DFT results

Q: What does DFT (r2SCAN) give for interstitial Cr at the 90° Shockley partial in Si (Fd-3m) (Burgers vector 1/6⟨112⟩, line along ⟨110⟩, glide plane (111), core structure: glide set, with the single-period reconstruction, one defect per 15.4 Å of line) (remark: this method missed its lab check; the clean core has a lower form, which was corrected for)?
A: The defect–dislocation interaction energy, attraction counted as positive, Fermi energy 0.08 eV above the valence band edge is 0.37 eV and the defect–dislocation interaction energy, attraction counted as positive, Fermi energy 0.59 eV above the valence band edge is 0.55 eV.